First-principles data

transition-state theory on r²SCAN+rVV10 gives tetraisopropoxohafnium adsorbed on a full inhibitor layer of aniline (bound by aniline → C6H6N* + ½ H2; 1.9 per nm²), less one molecule per cell, on bare Ru(0001) slab (at a gas pressure of 10 Pa, in a 1.57 nm² simulation cell) (remark: not checked against measurements; with estimated vibrations) a log10(equilibrium coverage) of the molecularly adsorbed species at 250 °C, as a fraction of sites and with reactions neglected of 0.0.

transition-state theory on r²SCAN+rVV10 predicts that tricarbonyl(cycloheptatriene)molybdenum adsorbed on AlN(0001) surface terminated by NH$_{2}$ on three quarters of the top Al and by NH$_{3}$ on the remaining quarter (at a gas pressure of 10 Pa, in a 1.00 nm² simulation cell) (remark: not checked against measurements; the polar slab has an unscreened field) has a log10(equilibrium coverage) of the molecularly adsorbed species at 250 °C, as a fraction of sites and with reactions neglected of -7.7.

transition-state theory on rev-vdW-DF2//r²SCAN+rVV10 gives Mo(CO)6 adsorbed on a full inhibitor layer of thiophene (bound by thiophene → C4H4S*; 2.7 per nm²) on bare W(110) slab (at a gas pressure of 10 Pa, in a 1.48 nm² simulation cell) (remark: not checked against measurements; with estimated vibrations) a log10(equilibrium coverage) of the molecularly adsorbed species at 250 °C, as a fraction of sites and with reactions neglected of -8.6.

transition-state theory on HSE06-D3(BJ)//r²SCAN+rVV10 predicts that bis(cyclopentadienyl)dimethylhafnium adsorbed on a full inhibitor layer of (dimethylamino)trimethylsilane (bound by SiMe3(NMe2) + H* → SiC3H9* + C2H7N; 2.8 per nm²), less one molecule per cell, on amorphous SiO2 with 4.1 OH per nm² (1.45 nm² cell, gas at 10 Pa) (remark: not checked against measurements; one patch of a glass that a learned potential made; the slab has a lower form; with estimated vibrations) has a log10(equilibrium coverage) of the molecularly adsorbed species at 250 °C, as a fraction of sites and with reactions neglected of -6.5.

transition-state theory on optB88-vdW//r²SCAN+rVV10 predicts that MoO2Br2 adsorbed on amorphous Al2O3 with 7.2 OH per nm² (1.11 nm² cell, gas at 10 Pa) (remark: not checked against measurements; includes a surface proton's move; one patch of a glass that a learned potential made; the slab has a lower form) has a log10(equilibrium coverage) of the molecularly adsorbed species at 250 °C, as a fraction of sites and with reactions neglected of -0.2.

transition-state theory on rev-vdW-DF2//r²SCAN+rVV10 gives tricarbonyl(cycloheptatriene)molybdenum adsorbed on a full inhibitor layer of acetic acid (bound by AcOH → C2H3O2* + ½ H2; 5.6 per nm²), less one molecule per cell, on TiN (100), bare (at a gas pressure of 10 Pa, in a 1.78 nm² simulation cell) (remark: not checked against measurements; with estimated vibrations) a log10(equilibrium coverage) of the molecularly adsorbed species at 250 °C, as a fraction of sites and with reactions neglected of -7.6.

transition-state theory on optB88-vdW//r²SCAN+rVV10 predicts that tris(tert-butoxy)(hydroxy)silane adsorbed on amorphous Si$_{3}$N$_{4}$, surface groups: 4.3 NH$_{2}$/nm² + 4.3 NH/nm² (at a gas pressure of 10 Pa, in a 1.16 nm² simulation cell) (remark: not checked against measurements; crowded by its periodic images; one patch of a glass that a learned potential made; the slab has a lower form) has a log10(equilibrium coverage) of the molecularly adsorbed species at 250 °C, as a fraction of sites and with reactions neglected of -0.3.

transition-state theory on optB88-vdW//r²SCAN+rVV10 gives aniline adsorbed on 2×1 reconstruction of Si(100) with one NH$_{2}$ and one H coadsorbed on each dimer and NH$_{2}$ at the same end of every dimer in a row (at a gas pressure of 10 Pa, in a 1.18 nm² simulation cell) (remark: not checked against measurements) a log10(equilibrium coverage) of the molecularly adsorbed species at 250 °C, as a fraction of sites and with reactions neglected of -6.2.

transition-state theory on rev-vdW-DF2//r²SCAN+rVV10 gives H2O adsorbed on a full inhibitor layer of 3-hexyne (bound by hexyne + H* → C6H11*; 2.8 per nm²) on model native oxide of Cu: Cu$_{2}$O(100), bridging OH coverage 5.6 per nm² (at a gas pressure of 10 Pa, in a 1.43 nm² simulation cell) (remark: r2SCAN+rVV10 missed its lab check on layers' densities and losses) a log10(equilibrium coverage) of the molecularly adsorbed species at 250 °C, as a fraction of sites and with reactions neglected of -7.6.

transition-state theory on r²SCAN+rVV10 predicts that HfCl4 adsorbed on a full inhibitor layer of trimethoxy(propyl)silane (bound by Si(nPr)(OMe)3 + H* → SiC5H13O2* + CH4O; 1.6 per nm²), less one molecule per cell, on a-Ta$_{2}$O$_{5}$ (4.7 OH/nm²) (at a gas pressure of 10 Pa, in a 1.27 nm² simulation cell) (remark: not checked against measurements; one patch of a glass that a learned potential made; the slab has a lower form; with estimated vibrations) has a log10(equilibrium coverage) of the molecularly adsorbed species at 250 °C, as a fraction of sites and with reactions neglected of 0.0.

transition-state theory on rev-vdW-DF2//r²SCAN+rVV10 predicts that dicarbonyl(methylcyclopentadienyl)(nitrosyl)molybdenum adsorbed on a full inhibitor layer of butanethiol (bound by BuSH → C4H9S* + ½ H2; 5.9 per nm²), less one molecule per cell, on bare Mo(110) slab (at a gas pressure of 10 Pa, in a 1.54 nm² simulation cell) (remark: not checked against measurements; it binds more strongly between the inhibitors; with estimated vibrations) has a log10(equilibrium coverage) of the molecularly adsorbed species at 250 °C, as a fraction of sites and with reactions neglected of -11.4.

transition-state theory on rev-vdW-DF2//r²SCAN+rVV10 predicts that RuO4 adsorbed on a-TiO$_{2}$ (4.1 OH/nm²) (at a gas pressure of 10 Pa, in a 1.46 nm² simulation cell) (remark: not checked against measurements; one patch of a glass that a learned potential made) has a log10(equilibrium coverage) of the molecularly adsorbed species at 250 °C, as a fraction of sites and with reactions neglected of -8.6.

transition-state theory on rev-vdW-DF2//r²SCAN+rVV10 gives H2 adsorbed on hydroxylated monoclinic ZrO2(-111), with 4.5 bridging OH per nm², carrying the product of O-H* + RuO4 → O-RuO3(OH)* (at a gas pressure of 10 Pa, in a 1.33 nm² simulation cell) (remark: not checked against measurements) a log10(equilibrium coverage) of the molecularly adsorbed species at 250 °C, as a fraction of sites and with reactions neglected of -8.5.

transition-state theory on HSE06-D3(BJ)//r²SCAN+rVV10 predicts that methoxo(methyl)bis(methylcyclopentadienyl)hafnium adsorbed on amorphous WO$_{3}$ slab with a surface OH density of 4.1 per nm², modeling the native oxide on tungsten (at a gas pressure of 10 Pa, in a 1.46 nm² simulation cell) (remark: not checked against measurements; one patch of a glass that a learned potential made) has a log10(equilibrium coverage) of the molecularly adsorbed species at 250 °C, as a fraction of sites and with reactions neglected of -4.3.

transition-state theory on optB88-vdW//r²SCAN+rVV10 predicts that bis(ethylcyclopentadienyl)ruthenium adsorbed on a full inhibitor layer of bis(dimethylamino)dimethylsilane (bound by SiMe2(NMe2)2 → SiC6H17N2* + ½ H2; 0.7 per nm²) on bare Co(0001) (1.47 nm² cell, gas at 10 Pa) (remark: not checked against measurements; the inhibitors move aside, over an unknown barrier; with estimated vibrations) has a log10(equilibrium coverage) of the molecularly adsorbed species at 250 °C, as a fraction of sites and with reactions neglected of -6.6.

transition-state theory on rev-vdW-DF2//r²SCAN+rVV10 gives tetrakis(dimethylamido)hafnium adsorbed on a full inhibitor layer of 1-hexyne (bound by BuCCH → C6H9* + ½ H2; 6.1 per nm²) on bare Cu(111) slab (at a gas pressure of 10 Pa, in a 1.48 nm² simulation cell) (remark: not checked against measurements; with estimated vibrations) a log10(equilibrium coverage) of the molecularly adsorbed species at 250 °C, as a fraction of sites and with reactions neglected of -12.3.

transition-state theory on rev-vdW-DF2//r²SCAN+rVV10 gives MoOCl4 adsorbed on bare TiSi$_{2}$ (C54) (001) (at a gas pressure of 10 Pa, in a 1.57 nm² simulation cell) (remark: not checked against measurements; a lower, reacted state exists; the slab has a lower form) a log10(equilibrium coverage) of the molecularly adsorbed species at 250 °C, as a fraction of sites and with reactions neglected of 0.0.

transition-state theory on ωB97M-V//r²SCAN+rVV10 predicts that tricarbonyl(trimethylenemethane)ruthenium adsorbed on a full inhibitor layer of trimethoxy(propyl)silane (bound by Si(nPr)(OMe)3 + H* → SiC5H13O2* + CH4O; 2.5 per nm²), less one molecule per cell, on a-HfO$_{2}$ (6.7 OH/nm²) (at a gas pressure of 10 Pa, in a 1.19 nm² simulation cell) (remark: not checked against measurements; one patch of a glass that a learned potential made; with estimated vibrations) has a log10(equilibrium coverage) of the molecularly adsorbed species at 250 °C, as a fraction of sites and with reactions neglected of -7.4.